DFT results

r2SCAN+rVV10 shifted to the HSE06 gap run on monoclinic C17H15NS (P2_1, monoclinic) finished: refractive index at long wavelengths = 1.89, electronic permittivity = 3.59, refractive index at 589 nm = 1.99, birefringence at long wavelengths = 0.465, birefringence at 589 nm = 0.600, Abbe number = 11
r2SCAN+rVV10 shifted to the HSE06 gap run on triclinic La2Te5O13 (P-1, triclinic) finished: refractive index at long wavelengths = 2.04, electronic permittivity = 4.17, refractive index at 589 nm = 2.10, birefringence at long wavelengths = 0.075, birefringence at 589 nm = 0.087, Abbe number = 25
r2SCAN shifted to the HSE06 gap run on Ba3In2O5F2 (I4/mmm) finished: refractive index at long wavelengths = 1.86, electronic permittivity = 3.44, refractive index at 589 nm = 1.89, birefringence at long wavelengths = 0.026, birefringence at 589 nm = 0.031, Abbe number = 35
r2SCAN+U shifted to the HSE06 gap run on triclinic SrV(BO3)2 (P-1, triclinic) finished: refractive index at long wavelengths = 1.90, electronic permittivity = 3.60, refractive index at 589 nm = 1.95, birefringence at long wavelengths = 0.222, birefringence at 589 nm = 0.256, Abbe number = 23
r2SCAN+U shifted to the HSE06 gap run on monoclinic Na4ZnMnO6 (C2, monoclinic) finished: refractive index at long wavelengths = 3.29, electronic permittivity = 10.8, refractive index at 589 nm = 0.48, birefringence at long wavelengths = 1.041, birefringence at 589 nm = 0.543, onset of direct absorption at 1 per μm = 0.93 eV
r2SCAN shifted to the HSE06 gap run on monoclinic Cs2Cu3SnF12 (P2_1/c, monoclinic) finished: refractive index at long wavelengths = 1.47, electronic permittivity = 2.17, refractive index at 589 nm = 1.49, birefringence at long wavelengths = 0.062, birefringence at 589 nm = 0.069, Abbe number = 62
r2SCAN shifted to the HSE06 gap run on triclinic Na2HPO4·H2O (P-1, triclinic) finished: refractive index at long wavelengths = 1.51, electronic permittivity = 2.28, refractive index at 589 nm = 1.52, birefringence at long wavelengths = 0.038, birefringence at 589 nm = 0.039, Abbe number = 81
r2SCAN shifted to the HSE06 gap run on monoclinic KCuTiSe3 (P2_1/m, monoclinic) finished: refractive index at long wavelengths = 3.08, electronic permittivity = 9.50, refractive index at 589 nm = 3.23, birefringence at long wavelengths = 0.828, birefringence at 589 nm = 0.749, onset of direct absorption at 1 per μm = 0.89 eV
r2SCAN shifted to the HSE06 gap run on Mg(BH4)2 (F222) finished: refractive index at long wavelengths = 1.37, electronic permittivity = 1.87, refractive index at 589 nm = 1.38, birefringence at long wavelengths = 0.007, birefringence at 589 nm = 0.007, Abbe number = 45
r2SCAN+rVV10 shifted to the HSE06 gap run on Cs2CeIn2As4 (C2/m) finished: refractive index at long wavelengths = 3.01, electronic permittivity = 9.09, refractive index at 589 nm = 3.48, birefringence at long wavelengths = 0.452, birefringence at 589 nm = 0.744, onset of direct absorption at 1 per μm = 1.42 eV
r2SCAN+rVV10 shifted to the HSE06 gap run on CsNaOsCl6 (C2) finished: refractive index at long wavelengths = 1.76, electronic permittivity = 3.10, refractive index at 589 nm = 1.85, birefringence at long wavelengths = 0.030, birefringence at 589 nm = 0.086, onset of direct absorption at 1 per μm = 1.71 eV
r2SCAN shifted to the HSE06 gap run on LiBiSeS (R3m) finished: refractive index at long wavelengths = 3.21, electronic permittivity = 10.3, refractive index at 589 nm = 3.75, birefringence at long wavelengths = 0.122, birefringence at 589 nm = 0.232, onset of direct absorption at 1 per μm = 2.25 eV